First-principles data

When a neutral antimony interstitial in tetragonal Ag4 As3 Sb1 Sr2 (P-4m2, No. 115) (calculated in a cell of 30 atoms) is calculated with DFT-r2SCAN, the largest shift of a host atom is 1.336 Å.
When a neutral palladium monovacancy in rhombohedral Ga4 Pd1 Rh2 Y1 (R-3m, No. 166) (calculated in a cell of 32 atoms) is calculated with r2SCAN+D3(BJ), the density of states within about 0.4 eV of the Fermi level is 0.438 states/eV per atom.
When oxygen replacing nitrogen in tetragonal Al1 Ga1 N1 P1 (P-4m2, No. 115) (1 in every 8 substituted) is calculated with optB86b-vdW, the density of states within about 0.4 eV of the Fermi level is 0.067 states/eV per atom.
When carbon replacing nitrogen (site 2 of 3) in triclinic Hf5 N5 Sc1 (P-1, No. 2) (1 in every 15 substituted) is calculated with r2SCAN+SOC, the density of states within about 0.4 eV of the Fermi level is 0.302 states/eV per atom.
We ran DFT-PBEsol on the (110) surface of monoclinic C3 N2 Zr6 (C2/m, No. 12) (14.1 Å thick film) and found that its work function is 2.89 eV.
When Cl substituting for S (site 1 of 2) in CrS2 (R3m) (1 in 32) is calculated with rVV10+U, the net spin moment of the cell is 33 μB and the largest spin moment on one atom is 2.864 μB.
When a neutral niobium-on-zirconium antisite (site 1 of 2) in tetragonal Hf1 N4 Nb1 Zr2 (I-4m2, No. 119) (32-atom simulation cell, with respect to the elemental phases) is calculated with rMS-RPBEl (remark: doubtful: it includes the strain energy of another functional's geometry), the defect formation energy is 1.48 eV.
When a neutral titanium monovacancy (site 2 of 5) in trigonal Al2 Cu3 Ti5 (P3m1, No. 156) (calculated in a cell of 40 atoms) is calculated with DFT-r2SCAN, the density of states within about 0.4 eV of the Fermi level is 0.761 states/eV per atom.